Computed values

Within HSE06 on r²SCAN geometries, a Zn atom (bonded to 4 O; 2.43 Å from the defect) at interstitial H (charge -1; as a hydroxyl; nearest metals Zn at 2.4 Å, Zn at 2.4 Å, Zn at 2.6 Å, In at 2.9 Å and In at 3.0 Å) in amorphous In-Ga-Zn-O (In:Ga:Zn = 2:1:2) (remark: such values missed their lab check; a learned potential made the glass; it may ionize in a larger cell; metals trap two of the electrons, and in HSE06 such forms are almost never as stable as charge +1; includes a lasting rearrangement of the glass) is found to have an electric quadrupole interaction constant C_Q(⁶⁷Zn) of -25.0 MHz. Within HSE06 on r²SCAN geometries, Cl on an interstitial site at the Shockley partial with a 30° angle between Burgers vector and dislocation line in Ge (space group Fd3̄m) (Burgers vector 1/6⟨112⟩, line along ⟨110⟩, glide plane (111), core structure: glide set, with its core atoms paired along the line, one defect per 16.1 Å of line) (remark: the same calculation in r2SCAN missed its lab check in Si; an electronic state is unsure) is found to have a defect–dislocation binding energy at EF = EV + 0.11 eV, positive for attraction of 1.73 eV and a defect–dislocation binding energy at EF = EV + 0.61 eV, positive for attraction of 2.73 eV. Within r²SCAN, silicon-site palladium in zinc-blende Si₀.₅Ge₀.₅ (chemically ordered alloy, most stable configuration at every charge state) (remark: the same atoms are lower as another defect; the spin is unsure; not checked against measurements) is found to have an ε(+/0) − Ev of 0.15 eV, a shift per unit pressure of the (+1/0) defect level measured from the valence band edge, ET − EV of -5 meV/GPa and a pressure coefficient of the depth of the (+1/0) charge transition level below the conduction band edge of -12 meV/GPa. CHNH₂(ads) → NH₂(ads) + CH(ads) on Cu(111) was studied in harmonic transition-state theory on optB88-vdW//rev-vdW-DF2 (remark: the same calculation in rev-vdW-DF2 missed its lab check on barriers), where its log10 kf(200 °C) in s⁻¹ equals -1.6, its log10 kf(300 °C) in s⁻¹ equals 0.8, its log10 kf(400 °C) in s⁻¹ equals 2.4 and its log10 of the site-normalized backward rate constant in s⁻¹ at unit coverages, 300 °C equals 5.3. Within transition-state theory on r²SCAN+rVV10, the reaction MoCl5 → MoCl4* + Cl* at a full inhibitor layer of acetic acid (bound by AcOH → C2H3O2* + ½ H2; 7.2 per nm²), less one molecule per cell, on bare Pt(111) (1.67 nm² cell, gas at 10 Pa) (remark: not checked against measurements; each molecule is taken to wait as the bound ion; the adsorbed precursor is ionized, so this holds only at about one per cell; the inhibitors move aside, over an unknown barrier; with estimated vibrations) is found to have a log10 of the prefactor of the reaction from the adsorbed state in s⁻¹ at 400 °C of 11.9 and a log10 of the rate constant from the adsorbed state in s⁻¹ at 400 °C of 1.3. Within ωB97M-V//ωB97X-D3(BJ), the gas-phase dissociative electron attachment e⁻ + Si(O)MeF → SiMeF⁻ + O (remark: not checked against measurements) is found to have a 0 K thermochemical threshold energy of 5.86 eV. Within HISS, an O vacancy with one H inside, in amorphous InZnO (cation ratio In:Zn = 5:1) (averaged across sites, EF at the CBM, relative to half the O₂ and half the H₂ energies) (remark: a learned potential made the glass; not checked against measurements) is found to have a formation energy in charge state +1 of 3.04 eV. Within PBEsol + dilute-defect thermodynamics with r²SCAN vibrations, a silicon antisite on the nickel site in NiSi₂ (space group Fm3̄m) (remark: not checked against measurements; which defect holds an off-stoichiometry is unsure) is found to have a log10 of the equilibrium defect site fraction (per lattice site) at 400 °C, on-stoichiometry of -8.2, a log10 ceq (per lattice site) at 400 °C, Ni-rich by 0.2 at.% of -11.3 and a log10 ceq (per lattice site) at 400 °C, Si-rich by 0.2 at.% of -3.7. Within ωB97M-V/SMD//B3LYP-D4 with no outer waters, the aqueous conversion of [YF(H2O)7]²⁺ (dodecahedral, singlet) to [YF(H2O)6]²⁺ (pentagonal bipyramidal, singlet) (H₂O(l) used to balance the equation) (remark: not checked against measurements) is found to have a ΔG⦵ at 25 °C of 14.8 kJ/mol. gaseous CH2FI (name: fluoroiodomethane) was studied in B2GP-PLYP-D3(BJ)//ωB97X-D3(BJ), where its vertical IP equals 9.76 eV and its adiabatic IE equals 9.65 eV. Within B2GP-PLYP-D3(BJ)//ωB97X-D3(BJ), the gas-phase dissociative electron attachment e⁻ + Hf(NMe2)2(OH) → Hf(NMe2)(OH)⁻ + NMe2 (remark: not checked against measurements) is found to have a 0 K thermochemical threshold energy of 3.71 eV. TaN (space group P6̄m2) (WC-type phase, stretched in the [101̄1] direction under uniaxial stress conditions) was studied in r²SCAN, where its lateral strain normal to both the tensile axis and [1̄21̄0] at 12.5% elongation equals -3.0 %, its lateral strain normal to both the tensile axis and [1̄21̄0] at 13.8% elongation equals -3.5 % and its lateral strain normal to both the tensile axis and [1̄21̄0] at 15% elongation equals -4.1 %. rock salt AlN with Lu on 33.3% of the cation sites (stress-free, one quasi-random Al32Lu16N48 cell) was studied in r²SCAN+rVV10, where its Al effective coordination number equals 5.4, its mean bond distance of Al to its bonded neighbours equals 2.067 angstrom, its Lu effective coordination number equals 5.7, its mean bond distance of Lu to its bonded neighbours equals 2.252 angstrom, its N effective coordination number equals 5.3 and its mean bond distance of N to its bonded neighbours equals 2.115 angstrom. the gas-phase oxidative addition Mo(CH2CHCH2)Cp(CO) + H2 → MoH2(CH2CHCH2)Cp(CO) was studied in transition-state theory with Eckart tunneling on r²SCAN-D4//ωB97X-D3(BJ) (remark: the same calculation in ωB97M-V missed its lab check on rates; in ωB97M-V at 300 °C it's limited by collisions, so only an upper bound; overstated, as the saddle lies below the reactants; may be far slower at low pressure), where its common logarithm of the high-pressure limiting rate coefficient in cm³ molecule⁻¹ s⁻¹ at 100 °C equals -8.8, its common logarithm of the high-pressure limiting rate coefficient in cm³ molecule⁻¹ s⁻¹ at 200 °C equals -8.8, its common logarithm of the high-pressure limiting rate coefficient in cm³ molecule⁻¹ s⁻¹ at 300 °C equals -8.7 and its common logarithm of the high-pressure limiting rate coefficient in cm³ molecule⁻¹ s⁻¹ at 400 °C equals -8.7. Interstitial Pt in α-quartz SiO2 (space group P3221) (in its lowest form at each charge) was studied in HSE06 (remark: not checked against measurements), where its relaxation volume in charge state 0 equals 24.2 Å^3, its slope of the defect formation energy versus biaxial strain in the (001) plane (tensile positive) for charge state 0 equals -84 meV/%, its lowest slope of formation energy vs. tensile strain among defect orientations, uniaxial stress along [100], charge 0 equals -72 meV/% and its strain derivative of the defect formation energy for uniaxial stress along [100] (tensile strain positive), charge state 0, maximum over defect orientations equals -19 meV/%. CsCl-type RuAl(110) with 7.9 C/nm² at its interface with another CsCl-type RuAl(110) (stacking from bottom to top, close-packed rows parallel) was studied in r²SCAN (remark: this method missed its lab check; an idealized interface; it has moments that may be an artifact; a lower structure may exist), where its work of separation for the easiest cleavage plane equals 4.15 J/m^2. The etch step (*N)2(*NH)SiBr + H2O(g) → (*N)2SiBr(OH)···*NH2 (H2O adding across the Si-N back bond (to *NH)) on β-Si₃N₄(0001) (NH₂: 6.0 nm⁻², NH: 6.0 nm⁻²) (cell area 1.50 nm²) was studied in r²SCAN+rVV10, where its Si-O distance at the transition state (a bond that the reaction forms) equals 1.97 Å, its N-H distance at the transition state (a bond that the reaction forms) equals 1.30 Å, its scissile O–H bond length in the transition structure equals 1.16 angstrom and its transition-state imaginary frequency ν‡ (lower limit) equals 1017 1/cm. the reaction SiBr2Cl2* → SiBr2Cl* + Cl* on Si-terminated C54-TiSi2(111) was studied in RPBE//rev-vdW-DF2 (remark: not checked against measurements), where its reaction energy with each species adsorbed separately equals -0.36 eV. Within PBE0-D3(BJ), gaseous AlCl2(NHMe) is found to have a distance from the central Al to the ligand Cl atom of 2.082 angstrom, a distance from the central Al to the ligand N atom of 1.747 angstrom, a q_IAO of the central Al of 1.10 e and a Q_Bader of the central Al of 2.41 e. Within r²SCAN, self-trapped holes (a peroxide at charge +2) in amorphous In-Ga-Zn oxide (In:Ga:Zn = 3:2:1) (mean over sites at the top of the valence band, Fermi level at the conduction band minimum, against the perfect film) (remark: a learned potential made the glass; not checked against measurements, and a related check on crystals missed) is found to have a formation energy in charge state +2 of 2.73 eV. Within optB88-vdW//rev-vdW-DF2, the reaction Mo(C6H6)* → Mo* + C6H6* on Mo(110) (remark: the same calculation in rev-vdW-DF2 missed its lab check) is found to have a forward barrier Ea,fwd, referenced to the adsorbed reactant of 0.31 eV. Within PBEsol on HSE06 geometries, gallium-site platinum in ZnGaInO₄ (space group P2/m) (Ga and Zn ordered in rows, charge +2, spin 1/2, about C1 symmetry, nucleus: Pt with 5 O at 1.85 to 2.03 Å, part of the defect and with the most spin) (remark: transition-metal guests' couplings missed their lab check; the orbital term is left out, and may be large) is found to have an axial hyperfine parameter b for platinum-195 (defined by A∥ = a + 2b) of -219 MHz. the V + I system (two neutral atoms in free space) (lowest-energy state found, zero impact parameter, as a function of c.m. collision energy) was studied in scalar-relativistic PBE0 (remark: not checked against measurements), where its distance of closest approach r0 at E = 1000 eV equals 0.615 angstrom and its distance of closest approach r0 at E = 3000 eV equals 0.433 angstrom. An O atom (bonded to 3 Hf at 2.00 to 2.20 Å; 3.5 Å from the defect's centre; 4.3 Å into the amorphous HfO2 from the interface) at interstitial H (charge -1; 3.0 Å into the amorphous HfO2 from the interface) in a stack of amorphous HfO2 on amorphous SiO2 was studied in r²SCAN ΔSCF on HSE06 geometries (remark: atoms' shifts narrowly missed their lab check; one small model of the interface), where its O 1s CLS vs. the same atom with the defect absent equals -0.14 eV. A surface Al atom (bonded to 6 Ni and 2 Al, and to 2 F of the adsorbate; 0.3 Å above the adsorbate-free surface's top heavy atom) beside reacted F2 (split into 2 × F (on Al)) on clean NiAl(110) surface (adsorbate coverage of 1.08 per nm²) was studied in r²SCAN ΔSCF on r²SCAN+rVV10 geometries (remark: its lab check passed, but had no case like this; other products may be lower), where its Al 2p3/2 relative binding energy (substrate line set to zero) equals 1.20 eV, its initial-state term of ΔEB(Al 2p3/2) relative to the substrate line equals 1.09 eV and its final-state relaxation term in BE(Al 2p3/2) − BE(substrate Al 2p3/2) equals 0.11 eV. Within B2GP-PLYP-D3(BJ)//ωB97X-D3(BJ), the gas-phase dissociative ionization e⁻ + InH3(NHMe2) → InH3⁺ (as loosely held pieces) + HNMe2 + 2 e⁻ (remark: not checked against measurements) is found to have a 0 K thermochemical threshold energy of 10.42 eV. Oxygen-site arsenic in MgO (1 × 10²⁰ cm⁻³ neutral defects, each with 1 unpaired spin, at 300 K within the RTA) was studied in r²SCAN + T-matrix and Boltzmann transport (remark: this method missed its lab check; leaves out scattering by the defect's spin or reorientation), where its phonon frequency f_50 at 50% of the accumulated κph equals 6.0 THz and its Λph at 50% cumulative κph equals 24 nm. Within B2GP-PLYP-D3(BJ)//ωB97X-D3(BJ), the gas-phase dissociative ionization e⁻ + Ga(SH) → Ga⁺ + SH + 2 e⁻ (remark: not checked against measurements) is found to have a 0 K thermochemical threshold energy of 9.51 eV. Within LAK on r²SCAN geometries, the β polymorph of Ga₂O₃ (C2/m) with 9.5×10²⁰ tantalum atoms per cm³ in place of 2.5% of its gallium atoms (r2SCAN cell dimensions of the dopant-free crystal, periodic neutral dopants on 6-coordinate sites with O ligands, spin-orbit effects excluded) (remark: not checked against measurements) is found to have a Fermi level position above the conduction band edge of the undoped host in the rigid-band approximation (RBA) at the same electron count of 1.024 eV and a N(EF) of the undoped host with rigid bands filled to the same electron concentration of 1.7e+21 per eV per cm³. Within CCSD(T)//ωB97X-D3(BJ), the gas-phase dissociative electron attachment e⁻ + CF3CH=CF2 → CF2=CH⁻ + CF3 (parent molecule: 1,1,3,3,3-pentafluoropropene) (remark: not checked against measurements) is found to have a 0 K thermochemical threshold energy of 2.85 eV. Within transition-state theory on r²SCAN+rVV10, the etch step (*Si)3Si• + CH3F(g) → (*Si)3SiF + CH3(g) (the dangling bond taking F from CH3F) on Si(111) surface with each topmost Si atom bonded to one H atom (cell area 1.15 nm²) (remark: this method missed its lab check on barriers; semilocal DFT tends to lower or remove radicals' barriers) is found to have a decadic logarithm of the barrier-crossing frequency per vacant site in s⁻¹ from the gas at 1 Torr and 25 °C of -5.4, a decadic logarithm of the barrier-crossing frequency per vacant site in s⁻¹ from the gas at 1 Torr and 250 °C of -1.2, a decadic logarithm of the barrier-crossing frequency per vacant site in s⁻¹ from the gas at 1 Torr and 600 °C of 1.4, a log10 of the rate constant in s⁻¹ for reaction from the adsorbed state at 25 °C of 1.5 and a log10 of the rate constant in s⁻¹ for reaction from the adsorbed state at 250 °C of 6.4. The reaction O-H* + Ru(tmm)(CO)3 → O-Ru(CO)3(tmm·H)* (Ru(tmm)(CO)3 = tricarbonyl(trimethylenemethane)ruthenium) at a full inhibitor layer of trimethoxy(propyl)silane (bound by Si(nPr)(OMe)3 + H* → SiC5H13O2* + CH4O; 1.6 per nm²) on non-crystalline Ta₂O₅ with 4.7 surface OH groups per square nanometer (at a gas pressure of 10 Pa, in a 1.27 nm² simulation cell) was studied in transition-state theory on HSE06-D3(BJ)//r²SCAN+rVV10 (remark: not checked against measurements; a higher saddle may lie on the way; an unconfirmed saddle; one patch of a glass that a learned potential made; the product can fall back, so it assumes a further step that takes 1 s; the slab has a lower form; with estimated vibrations), where its log₁₀ of the net reaction rate per surface site (s⁻¹) at 150 °C, side reactions ignored equals -10.5, its log₁₀ of the net reaction rate per surface site (s⁻¹) at 250 °C, side reactions ignored equals -9.2 and its log₁₀ of the net reaction rate per surface site (s⁻¹) at 350 °C, side reactions ignored equals -10.0.